DFT-r2SCAN gives cuprous chloride [No. 87] a magnetic moment of 0.0 μB/atom.
DFT-r2SCAN predicts that ZrSc2N [No. 194] (remark: the magnetic order is undecided) has a magnetic moment of 0.1 μB/atom.
DFT-r2SCAN gives Y5C3H4 [No. 166] (remark: the magnetic order is undecided) a magnetic moment of 0.1 μB/atom.
DFT-r2SCAN gives Al2MnTi [No. 123] (remark: the magnetic order is undecided) a magnetic moment of 0.8 μB/atom.
DFT-r2SCAN gives Pd5HoGe [No. 123] (remark: 4f moments left out) a magnetic moment of 0.0 μB/atom.
DFT-PBE predicts that NbZrBC [No. 63] has a magnetic moment of 0.0 μB/atom.
DFT-r2SCAN predicts that PtLi5N2 [No. 10] has a magnetic moment of 0.0 μB/atom.
DFT-r2SCAN gives RuSbAs [No. 14] a magnetic moment of 0.0 μB/atom.
r2SCAN+rVV10 predicts that Ir4Ba3Na [No. 194] has a magnetic moment of 0.0 μB/atom.
r2SCAN+rVV10 predicts that Nd3LiSiSe4S3 [No. 173] (remark: 4f moments left out) has a magnetic moment of 0.0 μB/atom.
DFT-r2SCAN predicts that MgB2C2 [I4/mcm] has a magnetic moment of 0.0 μB/atom.
r2SCAN+rVV10 gives Ba2GeSiO6 [No. 8] a magnetic moment of 0.0 μB/atom.
DFT-r2SCAN predicts that CaAlCH [No. 129] has a magnetic moment of 0.0 μB/atom.
DFT-r2SCAN gives ZnCaCs2F6 [No. 225] a magnetic moment of 0.0 μB/atom.
r2SCAN+rVV10 gives SnPbS2 [No. 4] a magnetic moment of 0.0 μB/atom.
DFT-r2SCAN gives InPbBr3 [No. 161] a magnetic moment of 0.0 μB/atom.